DFT results

With r2SCAN+rVV10, we obtain for CdC4N2H10Cl4F6 in C2/c a shear modulus of 7 GPa and a Young's modulus of elasticity of 19 GPa.

Calculations on PbNb6Te8 in P-3 with r2SCAN+rVV10 yield a shear modulus of 49 GPa and a Young's modulus of elasticity of 121 GPa.

With r2SCAN+rVV10, we obtain for Ag2GaAlS4 in I-4 a shear modulus of 18 GPa and a Young's modulus of elasticity of 51 GPa.

Calculations on KBi5Nb4O18 in Cm with r2SCAN+rVV10 yield a shear modulus of 54 GPa and a Young's modulus of elasticity of 127 GPa.

Calculations on RuGa15Bi8P8 in C2 with r2SCAN+rVV10 yield a shear modulus of 32 GPa and a Young's modulus of elasticity of 83 GPa.

Calculations on ZrIn3 in I4/mmm with DFT-r2SCAN yield a shear modulus of 50 GPa and a Young's modulus of elasticity of 124 GPa.

With DFT-r2SCAN, we obtain for high-temperature barium metasilicate a shear modulus of 31 GPa and a Young's modulus of elasticity of 80 GPa.

Calculations on Ta4Mo3Ir in Im-3m with DFT-r2SCAN yield a shear modulus of 112 GPa and a Young's modulus of elasticity of 294 GPa.

Calculations on Li4Cu3Ni3Te2O16 in R32 with DFT-r2SCAN yield a shear modulus of 55 GPa and a Young's modulus of elasticity of 144 GPa.

With r2SCAN+rVV10, we obtain for NaCuS2 in Pnnm a shear modulus of 19 GPa and a Young's modulus of elasticity of 48 GPa.

Calculations on La2Co2Ag in Cmmm with DFT-r2SCAN yield a shear modulus of 20 GPa and a Young's modulus of elasticity of 54 GPa.

Calculations on Ti2SnN in P63/mmc with DFT-r2SCAN yield a shear modulus of 81 GPa and a Young's modulus of elasticity of 203 GPa.

Calculations on Cu4Se5S in Pmmn with DFT-r2SCAN yield a shear modulus of 15 GPa and a Young's modulus of elasticity of 42 GPa.

Calculations on CaHf(PO4)2 in C2/m with DFT-r2SCAN yield a shear modulus of 50 GPa and a Young's modulus of elasticity of 121 GPa.

Calculations on ScNiAl2 in Cmcm with DFT-r2SCAN yield a shear modulus of 73 GPa and a Young's modulus of elasticity of 180 GPa.

With DFT-r2SCAN, we obtain for SrNdCuS3 in Pnma a shear modulus of 33 GPa and a Young's modulus of elasticity of 82 GPa.

With r2SCAN+rVV10, we obtain for Al2BiAs in I-42d a shear modulus of 34 GPa and a Young's modulus of elasticity of 86 GPa.

With DFT-r2SCAN, we obtain for Chevrel-phase YbMo6S8 a shear modulus of 32 GPa and a Young's modulus of elasticity of 84 GPa.

With DFT-r2SCAN, we obtain for Er2Rh2Th2HfO12 in C2/m a shear modulus of 76 GPa and a Young's modulus of elasticity of 200 GPa.

Calculations on X1-Sm2SiO5 with DFT-r2SCAN yield a shear modulus of 59 GPa and a Young's modulus of elasticity of 154 GPa.

With DFT-r2SCAN, we obtain for La4TeS3 in P63/mmc a shear modulus of 39 GPa and a Young's modulus of elasticity of 100 GPa.

With r2SCAN+rVV10, we obtain for brannerite-type zinc metavanadate in C2/m a shear modulus of 51 GPa and a Young's modulus of elasticity of 131 GPa.

Calculations on Sr4CoNbO8 in Cmmm with r2SCAN+rVV10 yield a shear modulus of 85 GPa and a Young's modulus of elasticity of 213 GPa.

Calculations on Fe8RuSe15 in R3 with DFT-r2SCAN yield a shear modulus of 97 GPa and a Young's modulus of elasticity of 231 GPa.